Computed values

MoW3Ir2Cu2 in C222 | TM | density of states within about 0.4 eV of the Fermi level 0.918 states/eV per atom
LaCuAl in Imm2 | LAK | density of states within about 0.4 eV of the Fermi level 0.592 states/eV per atom